[r²SCAN+rVV10] amorphous SiO2 surface with an OH density of 4.1 nm⁻², reaction O-H* + HfCl4 → O-HfCl3* + HCl at a full inhibitor layer of trimethoxy(propyl)silane (bound by Si(nPr)(OMe)3 + H* → SiC5H13O2* + CH4O; 2.8 per nm²), less one molecule per cell,, simulation cell cross-section 1.45 nm² (remark: not checked against measurements; an unconfirmed saddle; one patch of a glass that a learned potential made; the slab has a lower form): saddle-point energy relative to the isolated reactants = -0.81 eV, transition-state energy relative to the adsorbed state = 0.46 eV, transition-state energy difference between the inhibited and uninhibited surfaces (inhibited − uninhibited, each at its best site) = -0.08 eV
[HSE06-D3(BJ)//r²SCAN+rVV10] amorphous Si3N4 with surface densities of 4.3 NH2 and 4.3 NH per nm², reaction [C4H7O2]* + MoO2Cl2 → Cl* + [C4H7O2]MoO2Cl at a full inhibitor layer of butanoic acid (bound by nPrCOOH + NH2* → C4H7O2* + NH3; 4.3 per nm²), simulation cell cross-section 1.16 nm² (remark: not checked against measurements; a higher saddle may lie on the way; from a constrained structure, not a true saddle; its edge-sharing tetrahedra may be unusually reactive; one patch of a glass that a learned potential made; other bonds change too; the slab has a lower form; the true top may be higher): saddle-point energy relative to the isolated reactants = 2.26 eV, transition-state energy relative to the adsorbed state = 3.39 eV
[rev-vdW-DF2//r²SCAN+rVV10] bare ruthenium(0001), reaction Ru(dmbd)(CO)3 → C9H9O3Ru* + H* (by C-H scission; Ru(dmbd)(CO)3 = tricarbonyl(2,3-dimethylbutadiene)ruthenium) at a full inhibitor layer of aniline (bound by aniline → C6H6N* + ½ H2; 1.9 per nm²), simulation cell cross-section 1.57 nm² (remark: not checked against measurements; an unconfirmed saddle; other bonds change too): saddle-point energy relative to the isolated reactants = -1.90 eV, transition-state energy difference between the inhibited and uninhibited surfaces (inhibited − uninhibited, each at its best site) = 1.28 eV
[optB88-vdW//r²SCAN+rVV10] bare tungsten(110), reaction HfCp(NMe2)3 → Hf(C5H5)(NMe2)2* + NMe2* (HfCp(NMe2)3 = (cyclopentadienyl)tris(dimethylamido)hafnium) at a full inhibitor layer of N,N-dimethylaniline (bound by PhNMe2 → C8H10N* + ½ H2; 2.0 per nm²), simulation cell cross-section 1.48 nm² (remark: not checked against measurements; from a constrained structure, not a true saddle): saddle-point energy relative to the isolated reactants = 5.64 eV, transition-state energy relative to the adsorbed state = 6.74 eV, transition-state energy difference between the inhibited and uninhibited surfaces (inhibited − uninhibited, each at its best site) = 7.87 eV
[HSE06-D3(BJ)//r²SCAN+rVV10] amorphous Al2O3 with 7.2 OH per nm², reaction O-H* + RuO4 → O-RuO3(OH)*, 1.11 nm² cell (remark: r2SCAN+rVV10 missed its lab check on barriers; one patch of a glass that a learned potential made; other bonds change too; the slab has a lower form): saddle-point energy relative to the isolated reactants = 0.55 eV